First-principles data

Within HSE, the Be–vacancy complex (BeGa–VAs) in CuAu-type In0.5Ga0.5As (ordered alloy, lowest-energy configuration for each charge state) (remark: not checked against measurements) is found to have a Fermi level above E_V at which the stable charge state changes between +2 and 0, for a hydrostatic volume change of +1.5% of 0.175 eV, an ε(+2/0) − E_VBM at +2% biaxial (001) strain of 0.284 eV and a thermodynamic transition level (+2/0) relative to the valence band maximum, uniaxial stress along [100] (tetragonal axes) giving +1% strain, energetically preferred orientation of 0.080 eV.